Calculated properties

compound; symmetry; method; result
Fr₃IrH₆; No. 225; r2SCAN meta-GGA; computed band gap 3.2 eV
TlSnBr₂F; No. 11; r²SCAN+rVV10 shifted to the HSE06 gap; "onset of direct absorption at 1 per μm 3.52 eV; computed onset above band gap 0.27 eV; onset of direct absorption at 10 per μm 3.82 eV; direct absorption at 589 nm 0.00 per μm; efficiency of an ideal solar cell 0.5 μm thick by direct absorption 1.1 %"
FeCoIrGa; No. 216; r2SCAN meta-GGA; states at the Fermi level 0.17 per eV per atom
Mn₂Ni₃Al; No. 164; r2SCAN meta-GGA; "plasma frequency 5.27 eV; rms Fermi velocity 4.10 ×10⁵ m/s; resistivity times mean free path 10.5 ×10⁻¹⁶ Ω m²; lowest plasma frequency 4.11 eV; highest plasma frequency 5.77 eV; resistivity times mean free path along best axis 9.40 ×10⁻¹⁶ Ω m²"
C₆H₈Ag₅N₃O₁₁S₂; No. 12; r²SCAN+rVV10; distance to the next valence band 0.00 eV
Sr₂YCoO₆; No. 139; r²SCAN+U; magnetic moment 0.0 μB/atom
Mg₃ZrPd₄; No. 123; r2SCAN meta-GGA; "states at the Fermi level per eV per atom of its element (Zr 4d) 1.65; states at the Fermi level per eV per atom of its element (Pd 4d) 0.23"
Cs₂NpO₂Cl₄; No. 12; r²SCAN+rVV10 shifted to the HSE06 gap; "onset of direct absorption at 1 per μm 4.55 eV; computed onset above band gap 1.12 eV; onset of direct absorption at 10 per μm 4.64 eV; direct absorption at 589 nm 0.00 per μm; efficiency of an ideal solar cell 0.5 μm thick by direct absorption 0.0 %"
ZrTa₂Ga₄; No. 139; r2SCAN meta-GGA; "electrons per atom (filled shells, Ga 4p) 2.2; band centre from the Fermi level (filled shells, Ga 4p) -3.72 eV"
KCaVO4; Cmcm; r2SCAN meta-GGA; volume 15 Å³/atom
Co₂Pt₄CuAu; No. 99; r2SCAN meta-GGA; site moments (Cu) 0.03 μB
In₂SnSe₃; No. 11; HSE06 hybrid DFT; "computed least direct gap 0.90 eV; computed band gap with spin-orbit coupling 0.79 eV; computed least direct gap with spin-orbit coupling 0.88 eV"
AgF₂; No. 71; r²SCAN+rVV10; mean spins with what they induce (Ag) 1 μB
BiSb3O9; P21/m; r2SCAN meta-GGA; bulk modulus 141 GPa
Zr₃BBi; No. 63; r2SCAN meta-GGA; "reflectance (450 nm) 45 %; reflectance (550 nm) 46 %; reflectance (633 nm) 49 %; reflectance (650 nm) 48 %"
La₃ScSb₂; No. 71; r²SCAN+rVV10; bulk modulus 55 GPa